Computed values

MoVSe4 in P-6m2, on the lattice of MoVS4
functional: rev-vdW-DF2
near-Fermi-level density of states (DOS, window half-width ≈ 0.2 eV): 0.477 states/eV per atom
spin polarization ratio near the Fermi energy: -7.66 %
largest local magnetic moment (spin contribution): 0.339 μ_B

In4S5Se in C2, no. 5, -0.5% uniaxial strain along [100]
functional: PBEsol
calculated smallest direct gap: 0.495 eV

TaNbN2 in P3m1, no. 156
functional: r2SCAN
unit cell dimension a: 3.157 Å
unit-cell edge length c: 18.16 Å
density: 9.596 g/cm3
average nearest-neighbor distance: 1.972 Å

Ge3Si3N8 in C2, no. 5, -2% uniaxial strain along [001]
functional: PBEsol
energy relative to the unstrained structure: 2.604 meV/atom
uniaxial normal stress (compression negative): -3.926 GPa